Computed values

r2SCAN+rVV10 gives the etch step PF3(g) → F (on 3 Sr and 1 Ti) + PF2 (on 1 O and 2 Sr), with the surface's Ti-O, Sr-O and Sr-O parted (PF3 breaking its P-F bond) on (001)-oriented tetragonal SrTiO3 with a clean SrO-terminated surface (1.21 nm² cell) (remark: the saddle covers only a later part of the step; the saddle may be that of another motion) a fluorine-phosphorus distance in the transition-state geometry, for the bond that breaks of 2.66 Å and a lower limit of the imaginary vibrational frequency at the transition state of 46 cm-1.